crystal, case, functional, remark, d(Hf–N) between the attacked and leaving atoms [Å], d(Hf–H) between the attacked atom and the attacking atom from the molecule [Å], d(H_attacking–H_transferred) [Å], r(leaving N···transferred H) [Å]
a-Hf2Si2O5N2, "reaction Hf-N + H2 → Hf-H + H-N of one molecule with one Hf-N bond, at one 2.46 Å bond picked as typical, with the attacked Hf bonded to 5 O and 3 N, and the leaving N to 1 Si and 3 Hf at angles of 94°, 94° and 127° to the bond, in the product", r²SCAN+rVV10, a learned potential made the glass; other bonds change too, 3.71, 1.88, 3.20, 1.04